Cu2ZrTe2Se [C2/m], (20-1) surface plane, Se termination above Te / r²SCAN / outward relaxation of surface Se atoms relative to the slab center -0.04 angstrom
LaPtSn3 [Cmmm], (001) surface, ending in half a plane of LaSn over PtSn2 / r²SCAN / outward relaxation of surface La atoms relative to the slab center -0.41 angstrom / outward relaxation of surface Sn atoms relative to the slab center 0.09 angstrom
Ca3Ru2O7 [P2/c], (100) surface, ending in O over Ca / r²SCAN / outward relaxation of surface O atoms relative to the slab center -0.04 angstrom
FeAlSi2 [Cmcm], (100) surface plane, FeAlSi2 termination above FeAlSi2 / r²SCAN / outward relaxation of surface Al atoms relative to the slab center -0.07 angstrom / outward relaxation of surface Fe atoms relative to the slab center -0.10 angstrom / outward relaxation of surface Si atoms relative to the slab center -0.03 angstrom
Sc4O4S3 [Amm2], (100) surface plane, a half layer of ScOS termination above ScO / r²SCAN / outward relaxation of surface O atoms relative to the slab center -0.15 angstrom / outward relaxation of surface Sc atoms relative to the slab center -0.24 angstrom / outward relaxation of surface S atoms relative to the slab center -0.13 angstrom
rock-salt TmSb, (110) surface plane, a half layer of TmSb termination above TmSb / r²SCAN+rVV10 / outward relaxation of surface Tm atoms relative to the slab center -0.29 angstrom / outward relaxation of surface Sb atoms relative to the slab center 0.09 angstrom
YSc5In6 [Immm], (011) surface plane, a half layer of Y termination above In / r²SCAN / outward relaxation of surface Y atoms relative to the slab center 0.00 angstrom
C18H20CuN4O6 [P-1], (1-11) surface plane, H termination above OH4 / r²SCAN+rVV10 / outward relaxation of surface H atoms relative to the slab center 0.53 angstrom
Zr2Ag [I4/mmm], (001) surface plane, a half layer of Ag termination above Zr / r²SCAN / outward relaxation of surface Ag atoms relative to the slab center -0.09 angstrom
NdAu3Al7 [R-3c], (10-11) surface plane, a half layer of AuAl termination above Al, Al, AuAl and Nd / r²SCAN / outward relaxation of surface Al atoms relative to the slab center -0.26 angstrom / outward relaxation of surface Au atoms relative to the slab center -0.21 angstrom
CuHgInTe3 [Cm], (010) surface plane, CuHgInTe3 termination above CuHgInTe3 / r²SCAN+rVV10 / outward relaxation of surface Cu atoms relative to the slab center -0.57 angstrom / outward relaxation of surface Hg atoms relative to the slab center -0.59 angstrom / outward relaxation of surface In atoms relative to the slab center -0.55 angstrom
MnSeO3 [P21/c], (010) surface, ending in Se (out of SeO) over half a plane of Mn2O4, O (out of SeO), O, Mn, O, SeO, SeO, O, Mn, O and SeO / r²SCAN+U / outward relaxation of surface Se atoms relative to the slab center -0.30 angstrom
Al2AsP [I-42d], (110) surface plane, Al2AsP termination above Al2AsP / r²SCAN / outward relaxation of surface Al atoms relative to the slab center -0.45 angstrom / outward relaxation of surface As atoms relative to the slab center 0.23 angstrom / outward relaxation of surface P atoms relative to the slab center 0.15 angstrom
Y4CS2 [Cmmm], (201) surface plane, Y termination above Y2CS2 / r²SCAN / outward relaxation of surface Y atoms relative to the slab center -0.48 angstrom
TiCrAs2 [P-3m1], (10-10) surface, ending in As over Ti / r²SCAN / outward relaxation of surface As atoms relative to the slab center 0.01 angstrom
SrPd2GaAl [P4/nmm], (101) surface plane, a half layer of Sr termination above PdGa / r²SCAN / outward relaxation of surface Sr atoms relative to the slab center -0.18 angstrom
ZnCN2 [I-42d], (110) surface plane, N termination above C / r²SCAN / outward relaxation of surface N atoms relative to the slab center -0.08 angstrom
La2RhAl3 [P63/mmc], (0001) surface, ending in half a plane of Rh over La / r²SCAN / outward relaxation of surface Rh atoms relative to the slab center -0.43 angstrom
CuSnSbS4 [Imma], (101) surface plane, a half layer of Sb termination above Cu / r²SCAN / outward relaxation of surface Sb atoms relative to the slab center -0.19 angstrom
scheelite-type GdVO4, (110) surface plane, a half layer of O termination above a half layer of O and GdV / r²SCAN / outward relaxation of surface O atoms relative to the slab center -0.20 angstrom
MnSO4 [Cmcm], (110) surface, ending in half a plane of Mn over O / r²SCAN+U / outward relaxation of surface Mn atoms relative to the slab center -1.03 angstrom
EuSn [Cmcm], (010) surface plane, Eu termination above Sn / r²SCAN / outward relaxation of surface Eu atoms relative to the slab center -0.10 angstrom
LiScS2 [R-3m], (10-14) surface plane, LiScS2 termination above LiScS2 / r²SCAN / outward relaxation of surface S atoms relative to the slab center 0.05 angstrom / outward relaxation of surface Li atoms relative to the slab center -0.10 angstrom / outward relaxation of surface Sc atoms relative to the slab center -0.17 angstrom
LiNO3·3H2O [Cmcm], (110) surface plane, a half layer of Li termination above 2 O / r²SCAN+rVV10 / outward relaxation of surface Li atoms relative to the slab center -1.61 angstrom
L21 Ni2TiGa, (100) surface plane, a half layer of Ni termination above TiGa / r²SCAN / outward relaxation of surface Ni atoms relative to the slab center -0.21 angstrom
Pr2Pd2In [P4/mbm], (201) surface plane, Pd termination above Pr / r²SCAN / outward relaxation of surface Pd atoms relative to the slab center -0.23 angstrom
MnP-type MoAs, (101) surface plane, As termination above As and Mo / r²SCAN / outward relaxation of surface As atoms relative to the slab center -0.01 angstrom
CuGe2As3 [Cc], (010) surface, ending in CuGeAs2 over Ge2As2 / r²SCAN / outward relaxation of surface Ge atoms relative to the slab center -0.49 angstrom / outward relaxation of surface Cu atoms relative to the slab center -0.48 angstrom / outward relaxation of surface As atoms relative to the slab center 0.09 angstrom
FeB-type NdPt, (100) surface plane, Pt termination above Nd / r²SCAN / outward relaxation of surface Pt atoms relative to the slab center -0.27 angstrom
chalcopyrite BeGeP2, (001) surface plane, a half layer of P termination above BeGe / r²SCAN / outward relaxation of surface P atoms relative to the slab center 0.00 angstrom
La3Y2ScTe6 [C2/m], (001) surface plane, a half layer of Sc termination above Te / r²SCAN+rVV10 / outward relaxation of surface Sc atoms relative to the slab center -0.78 angstrom
zinc-blende ZnTe, (110) surface plane, ZnTe termination above ZnTe / r²SCAN+rVV10 / outward relaxation of surface Zn atoms relative to the slab center -0.54 angstrom / outward relaxation of surface Te atoms relative to the slab center 0.20 angstrom